When Al on C's site next to O on C's site in C (Fd-3m) (charge -2, spin 1/2, about C1 symmetry) is calculated with PBEsol on HSE06 geometries, the summed spin population Σρ(Al) is 0.01 electrons, the summed spin population Σρ(C) is 0.87 electrons and the summed spin population Σρ(O) is 0.12 electrons.

We ran r2SCAN+rVV10 on an α-In2Se3-type monolayer of Ga2SSe2 (S-Ga-Se-Ga-Se from the bottom) (the polar form is the one with its fourfold metal below, in the reversed form with its fourfold metal above, on the polar form's lattice) (remark: not checked against measurements) and found that its energy relative to the polar phase is 31.60 meV per 5-atom cell and its ΔV (vacuum above minus vacuum below) is 1.586 V.

We ran a mean-field microkinetic model on RPBE//rev-vdW-DF2 (worse than guessing on published processes) on ABC-type thermal ALD of Ni on Ni(111) (A = Ni(CH2CHCH2)2, B = O2, C = NH3) (doses: 10 Pa for 2 s then 100 Pa for 10 s then 100 Pa for 10 s, with 5 s purges) (remark: this model missed its lab check; the model has no sink for the precursor's carbon, so any that stays limits growth; saturation is unsure, as dense layers rebuild the surface; no growth of Ni; that may be false, as this functional puts deposition too far uphill) and found that its net GPC (Ni, 200 °C) is 0.00 atoms/nm², its net GPC (Ni, 300 °C) is 0.019 atoms/nm² and its net GPC (Ni, 400 °C) is 0.047 atoms/nm².

We ran PBE0-D3(BJ)//ωB97X-D3(BJ) on the gas-phase conversion of MoCl2I2 to MoClI3 via protonolysis by HI with release of HCl (remark: the same calculation in ωB97M-V missed its lab check on activation energies; part of the path wasn't followed, so the barrier may be higher) and found that its enthalpy barrier at 298 K with respect to the free reactants on the triplet potential energy surface is 26.5 kJ/mol.

We ran r2SCAN+rVV10//rev-vdW-DF2 on the reaction Si3H8* → SiH3SiHSiH3* + H* on Si-terminated MnP-type RhSi(011) (axes b < a < c) precovered with 4.4 CH2CHCH2 per nm² (periodic surface cell of 1.58 square nanometres) (remark: the same calculation in rev-vdW-DF2 missed its lab check on clean surfaces' barriers; the layer rearranges into a higher form than its reference, and a lower one may exist; a pose with a barely broken bond is lower; an adsorbed state may be short-lived; the saddle has no imaginary mode on a rigid slab; the barrier may be too low, as DFT didn't follow the whole path) and found that its Ea,rev (from separately adsorbed products) is 2.02 eV.

We ran DFT-HSE06 on bismuth on a lattice site adjacent to antimony on a lattice site in c-silicon (total spin moment of 0 μB in the +2 charge state and 1 μB in the +1 charge state) (remark: the pair isn't bound at some charges; such barriers missed their lab check, and real ones can be far lower) and found that its Eb (Marcus), electron capture, q = +2 is 0.86 eV.

We ran RPBE//r2SCAN+rVV10 on the etch step *TiI3 + *I → TiI4(g) (the Ti is an adatom, and takes I from the terrace) on Ti(0001) with 0.8 I per nm² on its terrace (1.19 nm² cell) (remark: not checked against measurements; its electronic state is in doubt; r2SCAN+rVV10's magnetism here may be an artefact) and found that its kinetic barrier is 0.42 eV, its reverse barrier from the adsorbed products is 0.03 eV and its overall barrier including desorption (largest rise from any state to a later one) is 4.54 eV.

We ran HSE06 on r2SCAN geometries on an O atom (bonded to 2 In and 2 Ga; 3.31 Å from the defect) at an O vacancy (charge 0; the missing O was bonded to 2 In and 1 Ga; nearest metals In at 1.6 Å, Ga at 1.8 Å, In at 2.7 Å, Ga at 3.0 Å and Ga at 3.3 Å) in amorphous ternary oxide containing indium and gallium in a mole ratio of 1 to 2 (remark: such values missed their lab check; a learned potential made the glass) and found that its ¹⁷O NMR quadrupolar coupling parameter C_Q is 1.64 MHz.

When iodine loss from adsorbed SiBr2I (SiBr2I* → SiBr2* + I*) on the Si/Ti-terminated C54-TiSi2(131) slab with bulk axes a < b < c is calculated with RPBE//rev-vdW-DF2 (remark: a reactant or product has no intact minimum), the forward barrier Ea,fwd, referenced to the adsorbed reactant is 0.04 eV.

We ran rev-vdW-DF2 on Sc(Me-amd)Cp2 adsorbed on Al/Sc-terminated Al3Sc(111) precovered with 3.4 C2H5 per nm² (2.03 nm² cell, Me-amd: N,N'-dimethylacetamidinate) (remark: this method missed its lab check on clean surfaces; it binds differently on the clean surface) and found that its coverage-induced change in adsorption energy from the clean surface (positive if weaker) is 0.44 eV.

We ran r2SCAN ΔSCF on sulfur on the oxygen site adjacent to sulfur on the oxygen site in monoclinic hafnium oxide (charge 0, on the O site with 3 Hf at 2.04 to 2.14 Å, atom: Hf with 5 O at 2.07 to 2.31 Å and 2 S at 2.39 to 2.43 Å, 2.4 Å from the defect) (remark: such values missed their lab check, which had only other elements; the frozen core may make Hf's shifts 10 to 20% too large) and found that its change in hafnium 4f binding energy from its perfect-crystal value is -0.55 eV, its initial-state term of ΔEB(Hf 4f) (defective minus perfect crystal) is -0.25 eV and its ΔEB(Hf 4f) due to final-state effects (vs. the pristine host) is -0.30 eV.

We ran DFT-r2SCAN on oxygen on the nitrogen site adjacent to a nitrogen-site vacancy in β-silicon nitride (P63/m, #176) (N sites with 3 Si ligands, mean bond length 1.73 Å, and 3 Si ligands, mean bond length 1.74 Å, net spin moment 0 μB when the charge is -2 and 1 μB when it is -3) and found that its offset ΔQ of the potential energy curve minima for charge states -2 and -3 is 2.32 amu^½ Å and its largest shift in atomic position between the relaxed -2 and -3 charge states is 0.26 Å.

We ran transition-state theory on r2SCAN+rVV10 on a single zinc adatom at a close-packed step of Cu(100) (remark: this method missed its lab check on barriers; the prefactor is assumed, and may be tenfold off) and found that its exchange rate per path for step descent at 25 °C is 420 s⁻¹, its exchange rate per path for step descent at 100 °C is 43000 s⁻¹, its exchange rate per path for step descent at 250 °C is 8.3e+06 s⁻¹ and its exchange rate per path for step descent at 400 °C is 1.5e+08 s⁻¹.

We ran PBEsol on HSE06 geometries on Co on B's site in BN (F-43m) (charge -1, spin 3/2, about Td symmetry, nucleus: Co with 4 N at 1.82 Å, part of the defect and with the most spin) (remark: not checked against measurements) and found that its cobalt-59 electric quadrupole coupling constant eQV_zz/h is 0.00 MHz.

When a surface O atom (bonded to 2 Ta, and to Ti of the adsorbate; 2.6 Å below the adsorbate-free surface's top heavy atom) beside the adsorbed product of the step O-Ti(OiPr)3* + H2O → O-Ti(OH)(OiPr)2* + iPrOH (earlier: Ti(OiPr)4 binds at O-H and loses OiPr as iPrOH) on a-Ta2O5 (4.7 OH/nm²) (adsorbed at an areal density of 0.79/nm²) is calculated with r2SCAN+rVV10 (remark: one small patch, and a learned potential made the glass; the surface is metastable, as it has a lower form; the product may have lower forms), the d_min(O–Ta) is 1.81 Å, the maximum bond distance r_max(O–Ta) is 2.24 Å and the distance from surface O to the bonded Ti atom of the adsorbate is 2.27 Å.

We ran ωB97M-V//ωB97X-D3(BJ) on the gas-phase dissociation Ni(OH)(hfac)⁻ → Ni(OH)⁻ + hfac (hfac: hexafluoroacetylacetonato) (remark: not checked against measurements; a ground state's spin is unsure) and found that its 0 K dissociation energy is 5.41 eV.

When erbium on the indium site in InAl3As4 (P-43m, #215) (chemically ordered alloy, elemental reservoirs (Δμi = 0 for all species)) is calculated with r2SCAN with HSE06 band edges (remark: the guest's 4f shell is frozen; not checked against measurements), the formation energy ΔEf with the Fermi level at the center of the bandgap is -0.84 eV and the stable charge state q at midgap EF is 0.00 e.

We ran DFT-PBEsol on polar o-Hf0.75Zr0.25O2 with 6.25% of the cations replaced by Ge (relaxed lattice parameters and positions (zero stress), one Hf23Zr7Ge2O64 SQS, no configurational averaging) and found that its one third of the trace of the static dielectric tensor at fixed strain is 24.6, its clamped static relative permittivity along a (long axis) is 20.2, its clamped static relative permittivity along b is 27.6 and its ε33^S (static, polar axis c) is 26.1.

We ran r2SCAN + T-matrix and Boltzmann transport on magnesium on the zinc site in indium gallium zinc oxide (ZnInGaO4) (R3m, #160) (modeled as ordered, uncharged defects at 1E20/cm³) (remark: this method missed its lab check; the real, disordered material conducts heat much less well) and found that its ⟨τph-def⁻¹⟩ at 0.5 THz (IFC perturbation only) is 0.00060 ns⁻¹, its ⟨τph-def⁻¹⟩ at 1 THz (IFC perturbation only) is 0.010 ns⁻¹, its ⟨τph-def⁻¹⟩ at 1.5 THz (IFC perturbation only) is 0.086 ns⁻¹ and its ⟨τph-def⁻¹⟩ at 2 THz (IFC perturbation only) is 0.18 ns⁻¹.

When strontium fluoride (SrF2) (Fm-3m, #225) (C1 fluorite lattice, fully relaxed shear along [110] on the (001) plane) is calculated with RPBE (remark: not checked against measurements; in r2SCAN an instability sets in before the peak), the engineering shear strain γm corresponding to the stress maximum is 22.8 %.

We ran HSE06-D3(BJ)//r2SCAN+rVV10 with a CCSD(T) cluster correction on the etch step (*NH)Si(CH3)3 + HF(g) → *NH2 + SiF(CH3)3(g) (HF breaking the last Si-N back bond) on (101) surface of α-cristobalite SiO2 with a single-silanol density of 4.9 nm⁻² (lateral cell size: 1.63 nm²) (remark: r2SCAN+rVV10 missed its lab check on barriers; a higher saddle may lie on the way; the saddle covers only a later part of the step) and found that its E(TS) − E(adsorbed reactants) is 0.51 eV, its TS energy relative to isolated reactants is -0.12 eV and its overall energy barrier (largest increase from any state to a subsequent one, including desorption) is 0.53 eV.

We ran r2SCAN with semicore states on an O atom (bonded to 1 In and 2 Ga at 1.84 to 2.12 Å) in amorphous In-Ga oxide (In:Ga = 3:1) (defect-free, quenched sample 5) (remark: such values missed their lab check; a learned potential made the glass) and found that its ¹⁷O NMR quadrupolar coupling parameter C_Q is 5.41 MHz.

We ran LAK on r2SCAN geometries on an O atom (bonded to 3 Ga at 1.90 to 1.92 Å) in a-InGaZnO (In:Ga:Zn = 1:4:1) (quenched sample no. 6, free of defects) (remark: such values missed their lab check; a learned potential made the glass) and found that its ¹⁷O NMR quadrupolar coupling parameter C_Q is 5.70 MHz.

When an Al atom (bonded to 3 O at 1.70 to 1.80 Å and 1 In at 2.79 Å; 1.9 Å from the defect's centre; 2.6 Å into the amorphous Al2O3 from the interface) at an O vacancy (charge 0; 0.8 Å into the amorphous Al2O3 from the interface) in a stack of cation-terminated In0.5Ga0.5As(001)/Al2O3 heterostructure is calculated with HSE06 ΔSCF (remark: atoms' shifts narrowly missed their lab check; one small model of the interface; the alloy is an ordered stand-in; atoms move off their sites; the frozen core made Al's shifts 12% off in test molecules), the change in the same atom's Al 2p binding energy on introducing the defect is -0.65 eV.